Q: What does LDA give for Bi₇AsS₁₂ (Pm) (remark: doubtful: it includes the strain energy of another functional's geometry)?
A: The energy of mixing ΔE_mix (reference states: As₂S₃ and Bi₂S₃, both in space group Pnma) is 12.27 meV atom⁻¹.

Q: What does HSE06+D3(BJ) give for BiAsS3 (Pmn21) (remark: doubtful: it includes the strain energy of another functional's geometry)?
A: The energy of mixing ΔE_mix (reference states: As₂S₃ and Bi₂S₃, both in space group Pnma) is 48.83 meV atom⁻¹.